We ran r²SCAN on LuOH (R-3m) and found that its mean electron effective mass is 0.72 electron masses.
When rhombohedral ordered K$_2$Se$_{0.5}$Te$_{0.5}$ (R-3m) is calculated with r²SCAN, the density is 2.410 g/cm³, the mean distance to the nearest neighbour is 3.370 Å, the lattice constant a is 5.615 Å, the lattice constant c is 27.48 Å and the mean distance from the K site to its first shell of neighbours is 3.637 Å.
We ran HSE on PdRh2 (P-3m1) and found that its density of states within about 0.2 eV of the Fermi level is 1.105 states/eV per atom and its mean Fermi velocity is 4.509 10⁵ m/s.
We ran SevenNet-l3i5 (machine-learned potential) on orthorhombic ScWB$_2$ (Amm2) and found that its shear modulus (Hill average) is 111.8 GPa, its Young's modulus (Hill average) is 279.6 GPa, its Poisson's ratio (Hill average) is 0.251, its longitudinal speed of sound in a polycrystal is 6.076 km/s, its transverse speed of sound in a polycrystal is 3.503 km/s and its elastic Debye temperature is 514.3 K.
When monoclinic Cs$_4$AuI$_2$Cl (P2/m) is calculated with SevenNet-l3i5+D3(BJ) (machine-learned potential), the formation energy is -1.46 eV per atom.
We ran GGA-PBEsol on rhombohedral Ti$_2$InN (R3m) (on the lattice of Hf2InN) (remark: without LO-TO splitting) and found that its highest zone-center phonon frequency is 514 cm⁻¹.
We ran PET-OMat-S (machine-learned potential) on PdCuO2 (R-3m) and found that its shear modulus (Hill average) is 39.50 GPa, its Young's modulus (Hill average) is 109.0 GPa, its elastic constant C11 is 168.2 GPa, its elastic constant C12 is 111.9 GPa, its elastic constant C13 is 118.1 GPa and its elastic constant C33 is 448.4 GPa.
We ran HSE on orthorhombic TaNb$_2$Pd$_6$Al$_3$ (Cmmm) and found that its theoretical band gap is 0.00 eV.
When tetragonal RhNi$_4$Al$_5$ (P4/mmm) is calculated with GGA-PBEsol, the lowest optical phonon at the zone centre (negative if imaginary) is 90.93 cm⁻¹, the resistivity from phonons at 300 K (in the basal plane) is 7.996 μΩ cm, the resistivity from phonons at 300 K (along c) is 8.976 μΩ cm, the electron-phonon coupling constant λ is 0.259 and the electrons' mean free path at 300 K is 15.86 nm.
When triclinic Sr$_2$MoWO$_6$ (P-1) is calculated with vdW-DF-cx, the theoretical band gap is 0.00 eV.
When trigonal In$_3$BN$_3$P (P3m1) is calculated with AM05, the theoretical band gap is 0.00 eV.
When rhombohedral Ba$_2$MgAl$_2$O$_6$ (R-3m) is calculated with GGA-PBEsol (remark: doubtful: the cell is unstable against strain in DFT), the elastic constant C11 is 207.3 GPa, the elastic constant C12 is 73.47 GPa, the elastic constant C13 is 27.84 GPa, the elastic constant C33 is 120.3 GPa and the elastic constant C44 is -30.52 GPa.
We ran PET-OMat-S (machine-learned potential) on hexagonal Sc$_2$ZnC (P6$_3$/mmc) and found that its bulk modulus is 71 GPa.
We ran vdW-DF3-opt2 on CaIrNiSi2 (I-4m2) and found that its volume is 15.9 Å³ per atom.
We ran HSEsol on Ba2SnGe (Amm2) and found that its volume is 35.2 Å³ per atom.
We ran r²SCAN+rVV10 on trigonal BaAl$_2$ZrO$_6$ (P-3m1) and found that its hole mass (harmonic mean over directions) is 1.388 m_e.
We ran GGA-PBEsol on tetragonal K$_2$HgTe$_2$ (I4/mmm) (remark: without LO-TO splitting) and found that its highest zone-center phonon frequency is 208 cm⁻¹.
When MgPbF6 (R-3) is calculated with LDA, the theoretical band gap is 3.20 eV.
We ran vdW-DF-cx on trigonal H$_2$Hg$_2$O$_3$ (P-3m1) (remark: without LO-TO splitting) and found that its highest zone-center phonon frequency is 3465 cm⁻¹.
When ZrSn2S3Se3 (P3m1) (+1.5% uniaxial strain along [11-20]) is calculated with evGW0@r²SCAN, the theoretical smallest direct gap is 2.152 eV.
When monoclinic K$_2$CaI$_2$Br$_2$ (Cm) is calculated with SevenNet-l3i5+D3(BJ) (machine-learned potential), the formation energy is -1.97 eV per atom.
When Sc2Ni2Pb (Immm) is calculated with GGA-PBEsol, the density of states within about 0.2 eV of the Fermi level is 0.609 states/eV per atom, the shear modulus (Hill average) is 25.18 GPa, the Young's modulus (Hill average) is 70.05 GPa, the Poisson's ratio (Hill average) is 0.391, the longitudinal speed of sound in a polycrystal is 4.200 km/s and the transverse speed of sound in a polycrystal is 1.776 km/s.
We ran HSE on Co (Pm-3n) and found that its net magnetic moment is 2.02 μB per atom. In experiments on Co (fcc), the saturation moment per atom is 1.75 μB (total moment, extrapolated to 0 K from data above 722 K, magnetisation).
We ran PET-OMAD-S (machine-learned potential) on rhombohedral NaRb$_2$TlF$_6$ (R-3) (-1.5% biaxial strain in the (0001) plane) and found that its energy relative to the unstrained cell is 1.381 meV/atom and its mean in-plane stress, positive in tension is -0.852 GPa.